DFT results

KInSnTe4 (space group I222, #23) / r2SCAN+rVV10 / atomic volume 38 A^3/atom
NaRuAs (space group P4/nmm, #129) / r²SCAN / atomic volume 19 A^3/atom
ThSbTe (space group P4/nmm) / r²SCAN / atomic volume 30 A^3/atom
Ga2Si5N8 (space group Pm, #6) / r²SCAN / atomic volume 10 A^3/atom
Cr(SH)S (space group R3m, #160) / r2SCAN+rVV10 / atomic volume 16 A^3/atom
TlAgCdSe2 (space group I-4m2, #119) / r2SCAN+rVV10 / atomic volume 25 A^3/atom
LaScSb (space group I4/mmm, #139) / r2SCAN+rVV10 / atomic volume 29 A^3/atom
Y2Zr2MoH6 (space group I4/mmm, #139) / GGA-PBEsol / atomic volume 12 A^3/atom
Y2ZnH2 (space group I4/mmm, #139) / GGA-PBEsol / atomic volume 16 A^3/atom
Ca2Pd2Cd (space group Immm, #71) / GGA-PBE / atomic volume 23 A^3/atom
Ba2RuH5 (space group I4mm, #107) / r²SCAN / atomic volume 16 A^3/atom
Zr2PH2 (space group P-3m1, #164) / r²SCAN / atomic volume 13 A^3/atom